triclinic La(H2PO2)3·H2O (P-1), (01-1)-oriented surface, H termination above H, 2 H, P and O
functional: r2SCAN+rVV10
E_cleav: 22.4 meV/Å²
mean tensile surface stress (τ_11 + τ_22)/2: 0.0 N/m

cubic Sr3InO (Pm-3m), (110)-oriented surface, 0.5 Sr (out of 2 Sr) termination above SrInO and, on the other side, 1.5 Sr (out of 2 Sr) termination above SrInO
functional: r2SCAN+rVV10
avg. surface energy γ_s: 0.91 J/m^2
mean tensile surface stress τ (in-plane average): 0.1 N/m